Formula	Space group	System	Method	Remark	Result	measured
InGaSe₂	P6₃mc	nanosheet, 2 ML	optB88-vdW	doubtful	EA 4.9 eV	-
Ga3AlAs2PSb	Pm	-	PBE+D3	-	volume 24 Å^3/atom	-
Al₄AsPSb₂	Pm	-	PW91	-	heat of formation -0.4 eV atom⁻¹	-
GeSb2Se2Te2	R-3m	-	SevenNet-l3i5 (machine-learned potential)	-	Hill-averaged shear modulus GH 12.29 GPa; VRH Young's modulus 34.01 GPa; elastic constant C11 66.72 GPa; elastic constant C12 37.75 GPa; elastic constant C13 42.39 GPa; elastic constant C33 61.28 GPa	-
Ti₃C₂Ge MAX phase	-	Nb-on-Ti substitution (6-fold site), 1 out of 24	DFT-PBE	-	N(E) within ~0.4 eV of EF 0.312 states/eV per atom	-
BAs	-	neutral As-site vacancy in a sheet, 32-site supercell, μ_B at the B-rich limit	PET-OMat-S (machine-learned potential)	-	formation enthalpy 6.2 eV	-
Fe2As	P4/nmm	(001) surface, 5.8 Å film	DFT-r2SCAN	doubtful	work function Φ 4.3 eV	-
Cd₂SeTe	Cm	-	DFT-PBEsol	-	volume 31 Å^3/atom	-
CdZn5S3O3	P3m1	-	DFT (LDA)	-	theoretical density 5.205 g/cc; nearest-neighbor distance averaged over all atoms 2.051 Å; unit-cell parameter a 3.529 Å; c 17.26 Å; average bond length from O to its 4 closest atoms 2.071 Å; average bond length from S to its 4 closest atoms 2.261 Å	-
Ge₂Sb₂S₅	P3̄m1	-	HSE06@PBE	-	calculated minimum direct band gap 0.738 eV	-
WMoGeSi₃	P4mm	(110) face, 9.2 Å thick film	DFT-PBE	-	N(E) within ~0.2 eV of EF 0.518 states/eV per atom	-
PtSe₂	-	nanosheet	DFT-PBE	-	ionization energy 5.8 eV	-
Mg₄AsBr₃Cl₂	P31m	Te-on-Br substitution, 1 out of 9	DFT-r2SCAN	-	c 5.467 Å; ⟨d⟩ from the doped site to its 3 NNs 2.913 Å; per-atom volume change ΔV/V0 0.958 %	-
HfTiNi2Sn2	Pmn21	-	DFT-PBE	-	calculated bandgap 0.4 eV	-
MgCd₂ZnS₄	P3m1	-	GLLB-SC	-	calculated minimum direct band gap 2.946 eV	-
Lu₂NbVO₈	I4̄	Eu-on-Lu substitution (site 2 of 2), 1 out of 4	DFT-HSE06	doubtful	calculated widest band gap in the vicinity of the Fermi level 3.505 eV	-
InGaAs₂	Cm	-	DFT-r2SCAN	-	highest zone-center phonon frequency of the computed cell 248.1 1/cm	-
RuIr₅	C2/m	(010) face, 16.2 Å thick film	DFT (LDA)	-	work function Φ 5.2 eV	-
InGa₄AlN₆	P3m1	neutral In on the Ga site (site 2 of 4), 36-atom cell, chemical potentials of the pure elements	TPSS	doubtful: it includes the strain energy of another functional's geometry	formation enthalpy 1.4 eV	-
RhCuAl₄	I422	neutral Rh-site vacancy, 24-atom host supercell	DFT-PBE	-	avg. 1NN radial relaxation around the defect (+ outward, − inward) -0.051 Å; largest displacement magnitude among host-lattice atoms 0.138 Å	-
TiSiC2	P3m1	P substituting for C (next to 1 Si and 3 Ti), under -1.5% of biaxial strain in the (0001) plane (on the ordered crystal's own axes), 1 in 16	B3LYP	doubtful	total spin magnetic moment of the cell 0.500 μB; largest local spin magnetic moment μ_spin 0.114 μB	-
NbVCO	R3m	(11-20) surface, 4.6 Å film	DFT-PBEsol	-	work function Φ 3.8 eV	-
rock-salt SrO	Fm3̄m	(001) face, 10.4 Å thick film	HSE06@PBE	-	calculated minimum direct band gap 3.767 eV	bulk SrO (NaCl type, Fm-3m): smallest direct gap = 5.79 eV (single crystal, 2 K, direct gap at X point)
B2 AlCo	Pm3̄m	-	DFT-PBEsol	-	volume 11 Å^3/atom	-
IrPtGe₂	Pmn2₁	-	r2SCAN+rVV10	-	heat of formation -0.5 eV atom⁻¹	-
Al₃InN₄	P4̄3m	-	r2SCAN+D4	-	volume 11 Å^3/atom	-
Zr₂Zn	-	(100) surface slab, approximately 8 Å thick, with Cu on the outermost Zn sites	WC	-	N(E) within ~0.2 eV of EF 1.190 states/eV per atom	-
TiVMnCo	P4mm	(110) face, 6.2 Å thick film	DFT-PBEsol	-	work function Φ 4.2 eV	-
C15 KBi₂	-	Ag-on-Bi substitution, 1 out of 16	DFT (LDA)	doubtful: the k-mesh, or the interpolation on it, may be too coarse	N(E) within ~0.4 eV of EF 0.272 states/eV per atom	-
ZrSSe	R3m	nanosheet, 2 ML	DFT (LDA)	doubtful	EA 6.1 eV	-
ZnSiS₃	Cc	(010) face, 22.2 Å thick film	DFT-PBEsol	-	ionization energy 6.0 eV	-
GeSi₅	Imm2	(100) face, H-terminated 5.8 Å slab	DFT-PBEsol	-	EA 3.4 eV	-